Tutton salt Tl2Mn(SeO4)2·6H2O: theory against experiment

### Density
| source | value | notes |
|---|---|---|
| r2SCAN+U | 3.91 g/cm³ | calculated |
| measured | 3.833 g/cm³ | single crystal, 293 K |